First-principles data

| formula | symmetry | functional | volume [Å³ per atom] |
|---|---|---|---|
| SrCu2Sn2 | #12 | r2SCAN meta-GGA | 22 |